DFT results

DFT-r2SCAN run on Ni3C in Pnma, +2.4% uniaxial strain along [001] finished: density of states within about 0.4 eV of the Fermi level = 0.657 states/eV per atom, energy relative to the unstrained cell = 3.442 meV/atom, uniaxial stress, positive in tension = 5.184 GPa
DFT-PBEsol run on ZnIn2Se4 in Aem2 finished: formation energy = -0.56 eV per atom
DFT-PBEsol run on HfTiO4 in I-4m2, +1% uniaxial strain along [001] finished: mean transverse strain = -0.305 %
GFN1-xTB (tight binding) run on CuAu-ordered GaAlAs2, -3% uniaxial strain along [100] finished: volume = 22.5 Å³ per atom